The (100) surface of Ag2SnSTe2 (Cmc21) (13.2 Å film) was studied in rev-vdW-DF2, where its computed Eg^dir equals 0.366 eV.
Within PBEsol, a (0 1 0)-oriented BeHg₅Te₆ surface (Cm, #8) (6.7 Å thin film) is found to have a computed Eg^dir of 1.059 eV.
Within HISS, the (11-20) surface of Sr2Ag2PBi (P3m1) (9.3 Å film) is found to have a computed Eg^dir of 1.293 eV.
Within HISS, a nanosheet of Ge₆SnSe₈ (R3̄, #148) (1 layer thick) is found to have a computed Eg^dir of 1.568 eV and a hole effective mass mh* harmonically averaged over directions of 0.517 m₀.
Within HSE12s, a (112̄0)-oriented CaMg₅P₄ surface (P3̄m1, #164) (8.4 Å thin film) is found to have a computed Eg^dir of 1.913 eV.
GaAlBAs₃ (Cm, #8) was studied in r2SCAN+rVV10, where its computed Eg^dir equals 1.288 eV.
a (0 1 0)-oriented Cd₂ZnS₂Te surface (Cm, #8) (6.2 Å thin film) was studied in HSE06, where its computed Eg^dir equals 2.657 eV.
a (0 1 0)-oriented Cd₂HgO₃ surface (Imm2, #44) (5.4 Å thin film) was studied in HISS+SOC, where its computed Eg^dir equals 1.891 eV.
Within HSE06, a (0 0 1)-oriented Ba₃SnCl₂ surface (Immm, #71) (13.7 Å thin film) is found to have a computed Eg^dir of 0.485 eV.
YSeO3F (P21/m) was studied in mTASK, where its computed Eg^dir equals 5.855 eV.
Within HSE06, a (0 1 0)-oriented Rb₃LuF₆ surface (C2/m, #12) (13.1 Å thin film) is found to have a computed Eg^dir of 7.302 eV.
a (0 0 1)-oriented ordered Si₀.₅Sn₀.₅ surface (I2₁3, #199) (H-passivated thin film, t = 3.6 Å) was studied in HSE06, where its computed Eg^dir equals 2.695 eV.
The (11-20) surface of Cs2LiIrBr6 (P-3m1) (11.2 Å film) was studied in PBEsol, where its computed Eg^dir equals 1.363 eV.
a (0 1 0)-oriented ordered Sc₀.₅In₀.₅N surface (Pmc2₁, #26) (18.3 Å thin film) was studied in LAK, where its computed Eg^dir equals 2.110 eV.
a (1 0 0)-oriented cadmium selenate surface (Pmn2₁, #31) (13.1 Å thin film) was studied in r2SCAN, where its computed Eg^dir equals 3.012 eV.
Within GAM, a (1 1 0)-oriented Ag₂HgGeSe₂Te₂ surface (Fmm2, #42) (9.2 Å thin film) is found to have a computed Eg^dir of 1.107 eV.
Within TPSS, Pb₃SSe₂ (P2₁/m, #11) is found to have a computed Eg^dir of 0.413 eV.
Within r2SCAN, a (0 1 0)-oriented Ba₂CaF₆ surface (Immm, #71) (5.9 Å thin film) is found to have a computed Eg^dir of 6.345 eV.
CsHO (Pnma, #62) was studied in LDA, where its computed Eg^dir equals 3.427 eV.
a (0 1 0)-oriented CoPTe surface (Pca2₁, #29) (11.6 Å thin film) was studied in PBEsol (remark: doubtful: the k-points may have missed a band edge, or a crossing of bands), where its computed Eg^dir equals 0.359 eV.
a (112̄0)-oriented barium hexafluorotitanate surface (R3̄m, #166) (3.7 Å thin film) was studied in PBEsol, where its computed Eg^dir equals 4.909 eV.
a (0 0 1)-oriented Ba₂SnTe₃ surface (C2/c, #15) (9.0 Å thin film) was studied in HISS, where its computed Eg^dir equals 2.471 eV.
ScAlCl₆ (R3, #146) was studied in r2SCAN+D3(BJ), where its computed Eg^dir equals 4.332 eV.
Within HSE06+D3, a nanosheet of Hf₃S₂Se₂Te₂ (C2, #5) (thickness of 2 layers) is found to have a computed Eg^dir of 1.636 eV.
a (1 0 0)-oriented SrHN surface (Cmcm, #63) (12.9 Å thin film) was studied in HISS, where its computed Eg^dir equals 2.126 eV.
a (112̄0)-oriented PbSnTe₂ surface (R3̄m, #166) (9.0 Å thin film) was studied in HSE06, where its computed Eg^dir equals 1.163 eV.
SnCl2 (C2/m) was studied in HSE12, where its computed Eg^dir equals 3.473 eV. Measurements on SnCl2 (Pnma) find a band gap of 3.9 eV.
The (11-20) surface of BaCaS2 (P63/mmc) (8.3 Å film) was studied in HISS, where its computed Eg^dir equals 3.445 eV.
Within HSE03+SOC, MgAl₂Se₄ (R3̄m, #166) is found to have a computed Eg^dir of 1.811 eV and a hole effective mass mh* harmonically averaged over directions of 0.670 m₀.
A sheet of TlCl2Br (Cm) (2 layers) was studied in HISS+SOC, where its computed Eg^dir equals 3.256 eV.
Within HSE06, a (1 0 0)-oriented gallium monoxide surface (Immm, #71) (9.8 Å thin film) is found to have a computed Eg^dir of 1.883 eV.
Within HSE12s, a (1 0 0)-oriented RbKCaH₄ surface (I4mm, #107) (4.4 Å thin film) is found to have a computed Eg^dir of 4.193 eV.